amorphous In-Ga-Zn-O (In:Ga:Zn = 3:2:1), Ga atom (bonded to 5 O; 3.70 Å from the defect) at an O vacancy holding one H (charge +1; as H on metal; the missing O was bonded to 2 In and 1 Ga; nearest metals Ga at 1.8 Å, In at 2.2 Å, In at 2.3 Å, In at 3.6 Å and Ga at 3.7 Å) by DFT-r2SCAN (remark: not checked against measurements; a learned potential made the glass; without the cell's charged background, about 0.2 eV higher per unit of positive charge; with the core hole its sign may differ) -> Ga 1s BE shift (initial state only) vs. mean Ga BE of the defect-free film -0.09 eV, initial-state contribution to the Ga 1s binding energy shift, referenced to the same atom with no defect present 0.15 eV
amorphous GaZnO_x (Ga/Zn = 2/1), Ga atom (bonded to 4 O; 3.06 Å from the defect) at an O vacancy holding one H (charge +1; as H on metal; the missing O was bonded to 2 Ga and 1 Zn; nearest metals Ga at 1.6 Å, Zn at 2.4 Å, Ga at 2.4 Å, Ga at 3.1 Å and Ga at 3.1 Å) by DFT-r2SCAN (remark: not checked against measurements; a learned potential made the glass; without the cell's charged background, about 0.2 eV higher per unit of positive charge; with the core hole its sign may differ) -> Ga 1s BE shift (initial state only) vs. mean Ga BE of the defect-free film 0.20 eV, initial-state contribution to the Ga 1s binding energy shift, referenced to the same atom with no defect present 0.12 eV
amorphous In-Ga oxide (In:Ga = 1:5), Ga atom (with a share of the trapped electrons; neighbours O at 1.95, 1.96, 1.97 and 2.01 Å; nearest metal Ga at 2.50 Å; 1.85 Å from the defect) at an O vacancy (charge 0; the missing O was bonded to 4 Ga; nearest metals Ga at 1.9 Å, Ga at 1.9 Å, Ga at 2.4 Å, Ga at 2.8 Å and Ga at 3.1 Å) by DFT-r2SCAN (remark: not checked against measurements; a learned potential made the glass; includes a lasting rearrangement of the glass; with the core hole its sign may differ) -> Ga 1s BE shift (initial state only) vs. mean Ga BE of the defect-free film -0.35 eV, initial-state contribution to the Ga 1s binding energy shift, referenced to the same atom with no defect present -0.26 eV
amorphous GaZnO_x (Ga/Zn = 5/1), Ga atom (bonded to 5 O; 2.52 Å from the defect) at interstitial H (charge -1; as a hydroxyl; nearest metals Ga at 2.2 Å, Zn at 2.5 Å, Ga at 2.5 Å, Ga at 2.7 Å and Ga at 3.1 Å) by DFT-r2SCAN (remark: not checked against measurements; a learned potential made the glass; metals trap two of the electrons; includes a lasting rearrangement of the glass; without the cell's charged background, about 0.2 eV higher per unit of positive charge; with the core hole its sign may differ) -> Ga 1s BE shift (initial state only) vs. mean Ga BE of the defect-free film -0.23 eV, initial-state contribution to the Ga 1s binding energy shift, referenced to the same atom with no defect present -0.03 eV
amorphous InGaO_x (In/Ga = 1/2), Ga atom (neighbours O at 1.80, 1.83 and 1.85 Å; H at 1.70 Å; nearest metal Ga at 3.03 Å; 1.7 Å from the defect) at an O vacancy holding one H (charge +1; as H on metal; the missing O was bonded to 1 In and 3 Ga; nearest metals Ga at 1.9 Å, Ga at 1.9 Å, Ga at 2.4 Å, In at 2.7 Å and Ga at 3.2 Å) by DFT-r2SCAN (remark: not checked against measurements; a learned potential made the glass; without the cell's charged background, about 0.2 eV higher per unit of positive charge; with the core hole its sign may differ) -> Ga 1s BE shift (initial state only) vs. mean Ga BE of the defect-free film 0.15 eV, initial-state contribution to the Ga 1s binding energy shift, referenced to the same atom with no defect present 0.36 eV